{"compound": "(101)-oriented CuO surface", "space_group": "P4₂/mmc", "system": "thickness t = 7.7 Å", "method": "PET-OMat-S (machine-learned potential)", "surface energy [J/m2]": 0.67}
{"compound": "(110)-oriented TiHfN₂ surface", "space_group": "P4/mmm", "system": "thickness t = 8.8 Å", "method": "GGA-PBE", "remark": "doubtful: it includes the strain energy of another functional's geometry", "surface energy [J/m2]": 1.30}
{"compound": "wurtzite LiF", "space_group": "P63mc", "system": "O substituting for F, 1 in 18", "method": "GGA-PBEsol", "lattice constant a [Å]": 3.127, "lattice constant c [Å]": 4.737, "mean distance from the doped site to its 4 nearest neighbours [Å]": 1.949, "change in volume per atom [%]": 0.494}
{"compound": "CdSbGaS₄", "space_group": "C2", "method": "r²SCANh", "calculated band gap [eV]": 1.36}
{"compound": "MgCdHg2Br8", "system": "sheet", "method": "GGA-PBE", "ionization energy [eV]": 7.04}
{"compound": "IrCo3Si4", "space_group": "R3", "system": "Pt substituting for Ir, 1 in 4", "method": "r2SCAN meta-GGA", "calculated gap between filled and empty levels [eV]": 0.000}
{"compound": "AlGaIn₂Sb₄", "space_group": "I-42m", "method": "DFT-LDA", "energy of formation [eV/atom]": -0.13}
{"compound": "Ru₃Ta", "space_group": "Pm-3m", "system": "substitutional Fe impurity at the Ru site, 1 out of 24", "method": "GGA-PBEsol", "density of states within about 0.4 eV of the Fermi level [states/eV per atom]": 1.108, "spin polarisation near the Fermi level [%]": -3.19, "net spin moment of the cell [μB]": 1.848, "largest spin moment on one atom [μB]": 2.070}